DFT results

| Compound | Space group | Case | Method | Remark | Result |
|---|---|---|---|---|---|
| CHCHCH* dissociation into C$_{2}$H$_{2}$* and CH* on Ni(111) | - | - | optB88-vdW//rev-vdW-DF2 | the same calculation in rev-vdW-DF2 missed its lab check; the saddle has no imaginary mode on a rigid slab; the barrier may be too low, as DFT didn't follow the whole path | E$_{TS}$ − E$_{IS}$, with the adsorbed reactant as initial state 0.83 eV |
| gaseous 4-CF3C6H4NH2 | - | name: 4-(trifluoromethyl)aniline | r²SCAN-D4//ωB97X-D3(BJ) | - | adiabatic ionization potential 7.90 eV |
| the gas-phase dissociative ionization e⁻ + Mo(O)HCl → MoHCl⁺ (rearranged) + O + 2 e⁻ | - | - | PBE0-D3(BJ)//ωB97X-D3(BJ) | not checked against measurements | 0 K thermochemical threshold energy 14.51 eV |
| two-atom system of uncharged Nb and Os in free space | - | lowest-energy state found, with respect to the isolated atoms | scalar-relativistic LDA | not checked against measurements; lacks spin-orbit coupling, which matters here | interatomic potential at 1.1 Å 128.4 eV; interatomic potential at 1.2 Å 73.99 eV; interatomic potential at 1.3 Å 40.47 eV; interatomic potential at 1.4 Å 19.82 eV; interatomic potential at 1.5 Å 7.236 eV; interatomic potential at 1.6 Å -0.254 eV |
| a-InGaZnO$_{4}$ cooled at a rate of 3 × 10¹² K/s | - | In atom (with a share of the trapped electrons; neighbours O at 2.09, 2.31, 2.35 and 2.45 Å; nearest metal Ga at 2.82 Å; 1.87 Å from the defect) at an O vacancy (charge 0; the missing O was bonded to 1 In and 2 Ga; nearest metals Ga at 1.7 Å, In at 1.9 Å, Ga at 2.4 Å, In at 3.3 Å and Ga at 3.4 Å) | r²SCAN ΔSCF | not checked against measurements; a learned potential made the glass | In 3d core-level shift (CLS) from the mean In binding energy in the pristine film 0.00 eV |
| reaction Mo(N(CH3)2)4* → Mo(N(CH3)2)3* + N(CH3)2* on Mo(321) | - | - | rev-vdW-DF2 | this method missed its lab check; no saddle, as the path falls straight to the products | activation energy along the proposed path, from the adsorbed reactant 0.08 eV; maximum energy along the proposed reaction path, relative to the gas-phase reactant -4.23 eV |
| aqueous-phase Si-Si bond-breaking reaction of OH⁻ with the SiH-Si dimer of a nine-atom Si(100) cage saturated with hydrogen (a cluster model of silicon) | - | associative pathway, 3 additional explicit waters, etchant concentration 1 mol/L | LC-ωPBE-D3(BJ)/SMD//B3LYP-D4 | this method missed its lab check | effective activation Gibbs energy at 25 °C (maximum rise above the lowest preceding minimum, reactants included) 62.4 kJ mol⁻¹; base-10 logarithm of the per-bond Eyring rate in s⁻¹ at 25 °C and an etchant concentration of 1 mol L⁻¹ 1.9 |
| regular Si-O bond near the interface of SiO2 on the polar faces of 4H-SiC | - | 0.1 Å into the amorphous SiO2 from interface 1, the Si face, (0001), of 4H-SiC against SiO2, total charge 0, reaction: Si-O + H2 → Si-H + H-O | DFT-r2SCAN | one path at one site in one model; not checked against measurements | relative energy of the transition state (zero: separated neutral site and H$_{2}$ gas molecule) 2.52 eV; relative energy of the final state (zero: separated neutral site and H$_{2}$ gas molecule) 1.74 eV |
| cubic GaP | No. 216 | Ge substituting for Ga at the (111) coherent twin boundary, rotation twin, q = +1 | r²SCAN (VASP) | not checked against measurements; uncertain by about 0.005 eV from the potential step across the fault | dopant segregation energy at the site closest to the fault plane, taken from the side of the polar fault with the lower dopant energy, negative values meaning segregation is favored 0.002 eV; minimum segregation energy over sites near the planar fault, for the side of the polar fault on which the defect has the lower energy, negative if bound to the fault -0.005 eV |
| reaction Ru(C2H5)Cp(CO)2(g) + 5 NH3(g) → Ru(s) + C2H4(g) + 5 HCN(g) + 2 CO(g) + 8 H2(g) | - | - | r²SCAN+rVV10//rev-vdW-DF2 | this method missed its lab check, putting depositions too far uphill | ΔE$_{el}$ for the reaction 14.14 eV; free energy of reaction, ΔG$_{r}$, at 200 °C and a partial pressure of 1 bar for each gas 5.56 eV; free energy of reaction, ΔG$_{r}$, at 300 °C and a partial pressure of 1 bar for each gas 4.20 eV; free energy of reaction, ΔG$_{r}$, at 400 °C and a partial pressure of 1 bar for each gas 2.81 eV |
| gas-phase reaction ZrCl3(NHEt) → ZrCl3 + NHEt | - | - | PBE0-D3(BJ) | - | Zr-L bond length in the reactant (L = leaving ligand, bound through N) 1.974 Å; Wiberg-Mayer bond order to the leaving group (total) 1.17; relaxed bond stiffness (inverse compliance) of the bond being cleaved 357 N/m; Bader fragment charge of the leaving ligand before dissociation -0.46 e; electronic dissociation energy to frozen fragments 424 kJ mol⁻¹ |
| a regular Si-O bond near the interface of amorphous SiO2 on amorphous InGaZnO4 | - | 0.1 Å into the amorphous InGaZnO4 from interface 2, total charge 0, reaction: Si-O + H2O → Si-OH + H-O | HISS + transition-state theory with a kT/h prefactor | one path at one site in one model; not checked against measurements | log10 of the forward rate constant (s⁻¹) from the ZPE-corrected barrier at 125 °C -6.5; log10 of the forward rate constant (s⁻¹) from the ZPE-corrected barrier at 400 °C 1.6 |
| CHC* → C2* + H* on the Al-terminated RuAl(100) surface | - | - | harmonic transition-state theory on r²SCAN+rVV10//rev-vdW-DF2 | the same calculation in rev-vdW-DF2 missed its lab check on barriers | 200 °C forward rate constant, log10(k/s⁻¹) 6.6; 300 °C forward rate constant, log10(k/s⁻¹) 7.7; 400 °C forward rate constant, log10(k/s⁻¹) 8.5; base-10 logarithm of the per-site reverse rate constant in s⁻¹ at 300 °C and unit coverages 8.9 |
| monoclinic HfO$_{2}$ | No. 14 | Ta$_{\mathrm{i}}$ center, charge +2, spin 1/2, about C1 symmetry, nucleus: O with 4 Hf at 2.15 to 2.46 Å, 1 Ta at 2.39 Å and 1 O at 2.41 Å, 2.39 Å from the atom with the most spin | PBEsol on HSE06 geometries | - | isotropic ¹⁷O HFCC -13.0 MHz; b(¹⁷O) in A∥ = a + 2b -1.12 MHz; oxygen-17 quadrupole coupling constant (QCC) -2.86 MHz; site spin magnetisation (Voronoi-cell integration) 0.015 electrons |
| the reactant complex of the gas-phase ligand exchange SiH2I2 + Al(C2H5)3 → SiHI2CH2CH3 + AlH(C2H5)2 | - | singlet | ωB97X-D3(BJ) | - | d(Al–H) for the bond formed by the reaction 3.29 Å; Mayer bond order of the new Al–H bond made by the reaction 0.00 |
| reaction Ni(tmeda)Cl2* + Si* → Ni(tmeda)Cl* + SiCl* on Ni/Si-terminated NiSi(111) | - | tmeda: tetramethylethylenediamine | RPBE//rev-vdW-DF2 | the surface itself rearranges; a much lower path may exist; only an estimate, as no saddle converged; further bonds break past the saddle | activation energy relative to the separately adsorbed reactants 1.49 eV |